Calculated properties

AsIn₆N₂PSb₂ (Cm, No. 8)
functional: DFT (LDA)
remark: doubtful: it includes the strain energy of another functional's geometry
energy of mixing from In3NAsSb and In3NPSb in the P3m1 structure: 0.045 meV/atom